Calculated properties

Formula & Space group & Case & Functional & Remark & Result \\
\hline
orthorhombic BeGeN2(120) & Pna2_1, orthorhombic & - & r²SCAN+rVV10 & - & surface formation energy 2.33 J/m² \\
tetragonal PaTa2B3O12 & I4_1/amd, tetragonal & - & r2SCAN & - & net magnetic moment μ 0.00 μ_B/atom \\
tetragonal BaCu2GeO4 & I4_1/acd, tetragonal & - & r²SCAN+U & - & theoretical E_gap 2.52 eV \\
rhombohedral GaSiCN & R3m, rhombohedral & temperature: 300 & Boltzmann equation in r²SCAN & - & isotropic average of the lattice thermal conductivity at 300 K at the r2SCAN level 162.2 W/(m·K); lowest principal lattice thermal conductivity at 300 K from the phonon Boltzmann equation with r2SCAN force constants 130.16 W/(m·K); lattice thermal conductivity anisotropy ratio κ_max/κ_min at 300 K (BTE, r2SCAN) 1.37; average relative linewidth ⟨Γ/ω⟩ at 300 K from the r2SCAN phonon Boltzmann equation 0.30 %; ratio of coherence conductivity κc to total lattice thermal conductivity κL at 300 K (BTE with the r2SCAN functional) 0.00 % \\
monoclinic Rb3ReO5 & P2_1/c, monoclinic & - & r2SCAN & - & calculated density 4.37 g/cm3; ΔE vs. competing phases 25 meV atom⁻¹; cohesive energy 4.61 eV per atom \\
triclinic Tl3ReO6(001) & P-1, triclinic & - & r2SCAN & - & surface formation energy 0.10 J/m² \\
AgGa3Sb2Te2 & P-4m2 & - & r²SCAN+rVV10 & - & average volume per atom 29.4 Å³/atom \\
RhAsSe & Pbca & - & HSE06 & - & theoretical E_gap 1.22 eV \\
Zn13Sb10 & C2 & temperature: 600, bands: hse06, carriers: holes, doping: 19 & AMSET without the carriers' screening of phonons (r²SCAN's bands fitted to HSE06's, with spin-orbit coupling) & - & fraction of hole scattering due to polar phonons in the pure crystal at 600 K 90 %; polar optical phonon scattering rate of holes in the pure crystal at 600 K 46.0 per ps; hole conductivity σp from AMSET (10¹⁹ holes/cm³, 600 K) 108 S/cm; AMSET-predicted Seebeck coefficient α at nh = 10¹⁹ cm⁻³ and T = 600 K 365 μV K⁻¹ \\
Ba2PbSbO6 & R-3 & - & r²SCAN+rVV10, from the Fermi surface & - & ⟨ωp⟩ 2.86 eV \\
rhombohedral MgZrH4 & R-3m, rhombohedral & - & r2SCAN & - & net magnetic moment μ 0.00 μ_B/atom \\
hexagonal AlTi3N2 & P6_3/mmc, hexagonal & - & r²SCAN, for the best-conducting or the mean polarisation & above a zero of ε1 at 0.60 eV that is too damped to count & lowest plasmon energy (best-conducting or mean polarization) 15.86 eV \\
monoclinic CuAu3Ga2Al2Te8 & P2, monoclinic & - & HSE06 & - & ΔHf -0.38 eV per atom \\
rhombohedral CaMgMnTi3O8 & R3m, rhombohedral & double counting: following, bands: pbesol, kelvin: 600 & PBEsol+DMFT at 600 K & with mostly assumed scattering & DMFT-calculated S²/ρ in the PM phase at 600 K 12.5 μW/(cm K²); paramagnetic DMFT electronic thermal conductivity at 600 K 3.0 W/(m·K) \\
tetragonal Li2CuVSe4 & P-42m, tetragonal & temperature: 300 & Boltzmann equation in r²SCAN & - & r2SCAN BTE lattice thermal conductivity at 300 K, averaged over x, y and z 3.63 W/(m·K); lowest directional κL at 300 K (r2SCAN) 1.98 W/(m·K); ratio of the largest to the smallest principal lattice thermal conductivity at 300 K calculated with r2SCAN 3.5; mean phonon Γ/ω (r2SCAN, 300 K) 2.5 %; ratio of coherence conductivity κc to total lattice thermal conductivity κL at 300 K (BTE with the r2SCAN functional) 2.34 % \\
GaAlSb2 & P-4m2 & - & PBEsol, with HSE06's band energies & - & relative contribution of acoustic phonons to the resistivity for conduction electrons, to the nearest 5 per cent 20 %; electron transport lifetime τtr 320 fs; mobility of electrons along the most favourable axis, calculated with full matrix elements 4100 cm2/V·s; n-type Seebeck coefficient magnitude predicted by that model for 10¹⁸ carriers/cm³ 270 μV K⁻¹; n-type density-of-states effective mass from HSE06 bands 0.25 mₑ; μe ⊥ c (tetragonal, trigonal or hexagonal) 3600 cm2/V·s \\
cubic Ba2ZnSbO6 & Fm-3m, cubic & - & r²SCAN+rVV10 & - & net magnetic moment μ 0.10 μ_B/atom \\
monoclinic Cu2MgTiO4 & P2/m, monoclinic & - & r2SCAN & - & incompressibility 151 GPa \\
rhombohedral MgBi2 & R-3m, rhombohedral & without spin polarization & r²SCAN+rVV10 & - & calculated density 7.70 g/cm3; cohesive energy 2.30 eV per atom; DOS at EF 0.677 per eV per atom \\
cubic TaCoZn2 & Fm-3m, cubic & - & r2SCAN & - & net magnetic moment μ 0.00 μ_B/atom \\
cubic Sn4GeSi3(111) & P-43m, cubic & - & r2SCAN & may be polar & surface formation energy 1.04 J/m² \\
Mg4Be16Se17S3 & P-4m2 & - & r²SCAN+rVV10 & - & calculated density 3.83 g/cm3; ΔE vs. competing phases 41 meV atom⁻¹; cohesive energy 4.17 eV per atom \\
Sc2AsSe & R-3m & - & r2SCAN & - & net magnetic moment μ 0.00 μ_B/atom \\
hexagonal Co3Ni & P6_3/mmc, hexagonal & - & r2SCAN & - & net magnetic moment μ 1.51 μ_B/atom \\